Simulation summary

crystal, space group, theory, N(E) within ~0.2 eV of EF [states/eV per atom]
AuPd₅Ta₄, No. 65, r²SCAN+rVV10, 0.571